oxygen monovacancy in the near-interface region of HfO2/SiO2 on (001) Si0.75Ge0.25 under Si-matched in-plane strain, 0.3 Å into the Si0.75Ge0.25 from interface 1, the upper (001) face of Si0.75Ge0.25 against SiO2, total charge 0, reaction: Si-Si + H2 → Si-H + H-Si
functional: r²SCAN+rVV10
remark: one path at one site in one model; not checked against measurements
energy of the reaction-path starting point relative to the neutral site and H2 at infinite separation: -0.35 eV
ETS − E(site⁰) − E(H2, gas): 2.02 eV
energy change from the isolated neutral site and gaseous H2 to the final state: 0.48 eV

oxygen vacancy near the HfO2/Si(001) interface, 1.1 Å into the amorphous HfO2 from interface 1, the upper (001) face of Si against HfO2, total charge 0, reaction: the O vacancy + H2 → 2 H on its cations
functional: RPBE
remark: one path at one site in one model; the bonds that change differ from those named; the reactants have a lower arrangement; not checked against measurements
energy of the reaction-path starting point relative to the neutral site and H2 at infinite separation: 0.76 eV

O vacancy near the SiO2/Si0.5Ge0.5(001) interface, with Si0.5Ge0.5 strained to Si, 2.0 Å into the amorphous SiO2 from interface 1, total charge 0, reaction: Si-Si + H2 → Si-H + H-Si
functional: RPBE
remark: one path at one site in one model; may include a change elsewhere in the stack; not checked against measurements
energy of the reaction-path starting point relative to the neutral site and H2 at infinite separation: 0.59 eV
ETS − E(site⁰) − E(H2, gas): 2.49 eV
energy change from the isolated neutral site and gaseous H2 to the final state: 0.38 eV

intact Si-N bond near the Si3N4/Si interface on the (001) face, 1.7 Å into the amorphous Si3N4 from interface 2, total charge 0, reaction: among the atoms of Si-N + H2, a step that breaks H-H and forms Si-H and N-H
functional: r²SCAN+rVV10
remark: one path at one site in one model; not checked against measurements
energy of the reaction-path starting point relative to the neutral site and H2 at infinite separation: 0.68 eV
energy change from the isolated neutral site and gaseous H2 to the final state: 1.97 eV

near-interface O vacancy in SiO2/4H-SiC(11-20), 5.0 Å into the amorphous SiO2 from interface 1, total charge 0, reaction: Si-Si + H2 → Si-H + H-Si
functional: r²SCAN
remark: one path at one site in one model; not checked against measurements
energy of the reaction-path starting point relative to the neutral site and H2 at infinite separation: 0.12 eV
ETS − E(site⁰) − E(H2, gas): 2.01 eV
energy change from the isolated neutral site and gaseous H2 to the final state: -0.98 eV